F atom occupying a grain-boundary interstice in hcp Ru, asymmetric 70° boundary, (10 -6 -4 1)/(8 -6 -2 -9), site ranked 3 of 79 by stability with a machine-learned interatomic potential (1 = most stable), 0.99 solute atoms/nm²; DFT-r2SCAN (remark: not checked against measurements); E_seg relative to the most stable site in bulk Ru (negative if bound) -2.83 eV